Computed values

Calculations on SnTe2 (P-3m1) with r²SCAN+rVV10 yield a shear modulus of 10 GPa and a tensile modulus of 25 GPa.

With phonons alone in r²SCAN, at 300 K, we obtain for hexagonal HoCo3B2 (holmium cobalt boride) (P6/mmm) an electronic mean free path ℓ at room temperature calculated with r²SCAN of 6.7 nm.

With r2SCAN meta-GGA, we obtain for Al8Ti3N12 (Cm) a V/N of 10.7 Å3/atom.

With r2SCAN meta-GGA, we obtain for orthorhombic Ca2AgCuO4 (calcium silver copper oxide) (Cmce) a formation enthalpy of -1.88 eV per atom.

Calculations on cubic intermetallic Na5Cd12In12 (I-43m) with r2SCAN meta-GGA yield a V/N of 24.1 Å3/atom.

Calculations on orthorhombic intermetallic PdSn4 (Ccce) (spin-orbit: if heavy) with Eliashberg theory (on r²SCAN's linear response, with PBEsol's spin-orbit correction) yield a clean-limit coherence length (r2SCAN, with any SOC correction) of 914 nm and a λep⟨(ħω)²⟩ of 57 meV².

Calculations on hexagonal Tc2OsC (technetium osmium carbide) (P-6m2) with DFT (PBEsol) yield a formation enthalpy of -0.09 eV per atom.

With r2SCAN meta-GGA, we obtain for orthorhombic InAlO3 (indium aluminum oxide) (Pnma) a V/N of 11.9 Å3/atom.

With r2SCAN meta-GGA, we obtain for trigonal F2 Ni1 S4 W2(0001) surface (P-3m1) an ionisation energy of 5.91 eV.

Calculations on monoclinic Cs6 Hf1 O8 Rb2 Sn1 (Pc) with r2SCAN meta-GGA yield a theoretical density of 5.06 g/cc, an energy relative to the most stable decomposition products of -4 meV per atom and a cohesive energy per atom of 4.04 eV per atom.

Calculations on orthorhombic Bi1 Cu4 O12 Tl1 W2 (P212121) with r²SCAN+U yield a formation enthalpy of -1.42 eV per atom.

Calculations on orthorhombic Y3Pt3InSb2 (yttrium platinum indium antimonide) (Imm2) with r2SCAN meta-GGA yield a bulk modulus of 101 GPa.

With r²SCAN+rVV10, we obtain for triclinic MgIn3SnP5 (magnesium indium tin phosphide) (P1) a formation enthalpy of -0.37 eV per atom.

With HSE06 hybrid DFT, we obtain for monoclinic O16 Sr2 Te7 (C2) a formation enthalpy of -1.33 eV per atom.

With r²SCAN, from the optical spectrum, we obtain for monoclinic intermetallic Ni2RhIr2 (C2/m) (wavelength: 633, thickness: 10) a ħω_p (Drude) of 4.07 eV.

With Boltzmann equation in PET-MAD, on a structure that the potential relaxed and DFT didn't, we obtain for rhombohedral CaCdSnP2 (calcium cadmium tin phosphide) (R-3m) (temperature: 300) a Tr(κL)/3 at room temperature (BTE, ML interatomic potential) of 2.79 W/m-K, an isotopically pure mean κL at room temperature (MLIP, BTE) of 2.89 W/m-K, an average phonon linewidth-to-frequency ratio at room temperature from the Boltzmann transport equation with a machine-learned interatomic potential of 1.92 %, a wave-like tunneling fraction of κL at room temperature from the Boltzmann transport equation with a machine learning potential of 5.36 %, a proportion of heat-carrying phonon scattering due to 4-phonon interactions at room temperature (Peierls-Boltzmann equation, machine-learning force field) of 11.4 % and a Λ50 at room temperature (phonon BTE, MLIP) of 17.4 nm.

Calculations on LuBO3 (P63/m) with PBE0 yield a formation enthalpy of -3.08 eV per atom.

Calculations on cubic Ba2NdFeO6 (barium neodymium iron oxide) (Fm-3m) with r²SCAN+U with independent particles and r²SCAN+U's gap, at long wavelengths yield an independent-particle birefringence Δn in the long-wavelength limit of 0.007 and an index of refraction n(λ → ∞) at the independent-particle level of 2.74.

Calculations on tetragonal O6 P2 S1 Zr1 (I-42d) with r²SCAN+rVV10 yield a bulk modulus of 80 GPa.

Calculations on rhombohedral Ti3Nb4WC8 (titanium niobium tungsten carbide) (R-3m) with r2SCAN meta-GGA yield a total magnetic moment per atom of 0.00 Bohr magnetons per atom.

With r2SCAN meta-GGA, we obtain for monoclinic NiV2O6 (nickel vanadium oxide) (C2/m) a formation enthalpy of -2.23 eV per atom.

With r²SCAN+rVV10, we obtain for Ba9Cd4Sb8Te (Pmc21) a κL along a at room temperature (BTE, r2SCAN) of 0.70 W/m-K, a lattice thermal conductivity along the b axis at room temperature (BTE, r2SCAN) of 0.34 W/m-K, a κL,c(300 K) from DFT (r2SCAN) + phonon BTE of 0.35 W/m-K, a κ-weighted median phonon MFP (r2SCAN, BTE, 300 K) of 11.1 nm, an isotropic average of the lattice thermal conductivity tensor at room temperature without isotopic disorder (phonon Boltzmann equation, r2SCAN meta-GGA) of 0.47 W/m-K and a four-phonon scattering fraction for heat-carrying modes at room temperature from the Boltzmann transport equation with r2SCAN of 18.6 %.

With r2SCAN meta-GGA, we obtain for hexagonal intermetallic PdPt2 (P63/mmc) a total magnetic moment per atom of 0.00 Bohr magnetons per atom.

Calculations on tetragonal Ag1 Au1 Ca2 O12 Ti4 (P42/nmc) with r2SCAN meta-GGA yield a theoretical density of 5.77 g/cc, an energy relative to the most stable decomposition products of 47 meV per atom and a cohesive energy per atom of 5.89 eV per atom.